DFT (r2SCAN) predicts that YPt2Zn2 (P2_1/m) has a reflectance at 450 nm of 46 %, a reflectance at 550 nm of 49 %, a reflectance at 633 nm of 54 % and a reflectance at 650 nm of 56 %.

DFT (r2SCAN) gives BiPtO3 (P2_1/m) a VB1–VB2 splitting of 0.23 eV.